Computed values

We ran r2SCAN+rVV10 on the reaction Mo(PhEt)2 → C16H19Mo* + H* (by C-H scission; Mo(PhEt)2 = bis(ethylbenzene)molybdenum) at a full inhibitor layer of ethanol (bound by EtOH → C2H5O* + ½ H2; 6.7 per nm²), less one molecule per cell, on pristine W(110) (1.48 nm² cell) (remark: an unconfirmed saddle; the inhibitors move aside, over an unknown barrier; the reference layer relaxed to a lower form) and found that its atoms-in-molecules (AIM) charge of the reacting C atom at the transition state is -0.24 e and its atoms-in-molecules (AIM) charge of the reacting H atom at the transition state is -0.20 e. We ran HSE06-D3(BJ)//r2SCAN+rVV10 on the ligand transfer F* + HCOOH → HCOO* + HF, which hands HCOO to a top Al atom (originally bonded to 3 O and 3 F) on (0001) surface of fluorinated α-Al<sub>2</sub>O<sub>3</sub>, 15.3 F atoms/nm² (1.37 nm² cell) (remark: not checked against measurements; the ligand ends on another atom) and found that its ΔE<sub>r</sub> from isolated reactants to desorbed products is 0.61 eV. We ran transition-state theory on rev-vdW-DF2//r2SCAN+rVV10 on the reaction Ru(EtCp)2 → C14H17Ru* + H* (by C-H scission; Ru(EtCp)2 = bis(ethylcyclopentadienyl)ruthenium) at a full inhibitor layer of 2,2,6,6-tetramethyl-3,5-heptanedione (enol) (bound by Hthd → C11H19O2* + ½ H2; 1.9 per nm²) on pristine Ru(0001) (1.57 nm² cell, gas at 10 Pa) (remark: not checked against measurements; an unconfirmed saddle; with estimated vibrations) and found that its activation energy for reaction out of the adsorbed state from the Arrhenius equation at 250 °C is 1.51 eV, its log10 of the first-order rate constant for reaction of the adsorbed species, in s⁻¹, at 250 °C is -1.7, its base-10 logarithm of the reverse rate coefficient in s⁻¹ at 250 °C is 13.0 and its base-10 logarithm of the reactive sticking coefficient, 250 °C is -16.0. When the decomposition of the SiN adsorbate to N and Si adatoms on silicon-terminated tetragonal WSi<sub>2</sub>(112) is calculated with rev-vdW-DF2 (remark: the saddle has no imaginary mode on a rigid slab), the nitrogen-silicon distance in the activated complex (bond being broken) is 2.46 angstrom, the Bader charge on the adsorbate in the transition state (net) is -1.69 e and the ΔE<sub>ZPE</sub>‡ for the forward reaction is -0.02 eV. We ran PBEsol on monoclinic ZrO<sub>2</sub> (P21/c) alloyed with Ti at 6.25% of the metal sites (clamped to the polar phase's (111) plane at +2% biaxial strain, in its own lowest orientation, one quasi-random Zr30Ti2O64 cell) (remark: not checked against measurements) and found that its shortest lattice parameter of the pseudocubic cell is 4.940 angstrom, its b<sub>pc</sub> (a<sub>pc</sub> ≤ b<sub>pc</sub> ≤ c<sub>pc</sub>) is 5.109 angstrom and its largest pseudocubic lattice parameter is 5.314 angstrom. We ran BEEF-vdW on rescaled rev-vdW-DF2 geometries on outward migration of fluorine at the Si-terminated (112) face of tetragonal MoSi<sub>2</sub> (1.2 F atoms/nm², from its most stable site up to 2.15 Å deep to that on the surface) (remark: not checked against measurements; a host atom moved far off its site; the saddle leads to a state with a displaced host atom) and found that its overall electronic energy barrier (w/o ZPVE) is 0.94 eV. We ran PBEsol ΔSCF on r2SCAN+rVV10 geometries on a surface O atom (bonded to H, and to C of the adsorbate; donating an H bond to O; 0.5 Å above the adsorbate-free surface's top heavy atom) beside reacted HNCO (turned into CH2NO2 (with OH from the slab, on Si)) on SiO<sub>2</sub>(101) (α-cristobalite, single SiOH: 4.9 nm⁻²) (coverage 0.61 per nm²) (remark: its lab check passed, but had no case like this; other products may be lower) and found that its oxygen 1s ionisation energy referred to the adsorbate-free surface's vacuum level after calibration against a single measured line is 539.48 eV and its binding energy offset of the oxygen 1s photoemission peak from the substrate's own peak is 1.53 eV. We ran r2SCAN+rVV10//rev-vdW-DF2 on Ta3B4 in Immm (remark: not checked against measurements) and found that its harmonic ΔG of formation at 200 °C is -0.834 eV/atom, its harmonic ΔG of formation at 300 °C is -0.831 eV/atom and its harmonic ΔG of formation at 400 °C is -0.828 eV/atom. When a Zn atom (bonded to 4 O; 3.32 Å from the defect) at an O vacancy holding two H (charge +2; as one H on metal and a hydroxyl; the missing O was bonded to 1 In, 1 Ga and 2 Zn; nearest metals Ga at 1.8 Å, Zn at 2.1 Å, In at 2.3 Å, Zn at 2.5 Å and Zn at 3.3 Å) in amorphous InGaZnO4 (cooled at 270 K/ps) is calculated with LAK on r2SCAN geometries (remark: such values missed their lab check; a learned potential made the glass), the ⁶⁷Zn quadrupolar coupling constant C_Q is 22.9 MHz. We ran r2SCAN+rVV10 on an N atom (in C3H10NSi; bonded to H and Si, and to Si of the surface) of reacted SiMe3(NHSiMe3) (split into C3H9Si (on Si) and C3H10NSi (on Si)) on bare Si(100), with buckled dimers (p(2×2)) (coverage 0.85 per nm²) (remark: other products may be lower) and found that its bond distance R(N–H) is 1.02 angstrom, its bond distance R(N–Si) is 1.75 angstrom, its interatomic distance of the N-Si bond (adsorbate to substrate) is 1.73 angstrom and its vertical distance above the highest heavy atom of the adsorbate-free surface is 1.3 angstrom. We ran rev-vdW-DF2 on an ordered monolayer of the carboxylic acid C12H24O2 (R-COOH → RCOO* + H*, R = undecyl, H* on a surface anion) on clean (111) facet of Cu<sub>2</sub>O (3.23 molecules per nm², 1 per cell) (remark: this kind of calculation missed its lab check; such tilts were far too large; a non-stoichiometric surface may be more stable; protons moved, so the layer isn't quite the equation's product; includes a rearrangement of the surface) and found that its off-normal tilt of the molecular chains is 52 degrees. When the gas-phase reaction SnH2(thf) → SnH2 + THF (thf: tetrahydrofuran) is calculated with a collision-limit estimate on CCSD(T)//PBE0-D3(BJ) (remark: not checked against measurements), the log₁₀ of the upper-bound high-pressure-limit rate coefficient in s⁻¹ at 200 °C is 8.9, the log₁₀ of the upper-bound high-pressure-limit rate coefficient in s⁻¹ at 300 °C is 10.3 and the log₁₀ of the upper-bound high-pressure-limit rate coefficient in s⁻¹ at 400 °C is 11.2. When Co(tmeda) adsorbed on Si-terminated CoSi2(111) (tmeda: tetramethylethylenediamine) is calculated with rev-vdW-DF2, the d<sub>min</sub>(Co–Si), adsorbate Co to surface Si is 2.29 angstrom, the nearest-neighbour distance from adsorbate Co to surface Co is 2.57 angstrom, the d<sub>min</sub>(N–Si), adsorbate N to surface Si is 2.33 angstrom, the largest C-N bond length inside the adsorbate is 1.50 angstrom, the r(C–C) within the adsorbate is 1.53 angstrom and the d(Co–N) in the adsorbate is 2.08 angstrom. We ran r2SCAN+rVV10 on the reaction Hf(NMe2)4 → Hf(NMe2)3* + NMe2* (Hf(NMe2)4 = tetrakis(dimethylamido)hafnium) at a full inhibitor layer of diethyl sulfide (bound by Et2S → C4H9S* + ½ H2; 2.7 per nm²), less one molecule per cell, on bare Cu(111) (1.48 nm² cell) (remark: an unconfirmed saddle; the inhibitors move aside, over an unknown barrier) and found that its TS bond length of the reacting Hf–N pair is 3.05 angstrom, its TS bond length of the reacting Hf–Cu pair is 2.90 angstrom and its TS bond length of the reacting N–Cu pair is 2.02 angstrom. We ran r2SCAN ΔSCF on r2SCAN+rVV10 geometries on a Cl atom (bonded to Hf of the surface) of reacted MoO2Cl2 (split into ClMoO2 (on Hf and O) and Cl (on Hf)) on pristine monoclinic HfO<sub>2</sub>(001) (coverage 0.95 per nm²) (remark: its lab check passed, but had no case like this; the surface is metastable, as it has a lower form; other products may be lower) and found that its chlorine 2p3/2 ionisation energy referred to the adsorbate-free surface's vacuum level after calibration against a single measured line is 203.53 eV. We ran r2SCAN on H_i near the a-SiO<sub>2</sub>/a-InGaZnO<sub>4</sub> interface (0.6 Å into the amorphous SiO2 from interface 2, bonded to 1 O at charge +1, bonded to 1 Si at charge -1, Fermi level at the VBM of amorphous InGaZnO4, against H2 molecules) (remark: one site in one model; its depth differs with its charge; not checked against measurements) and found that its formation energy for a defect charge of -1 is 2.63 eV.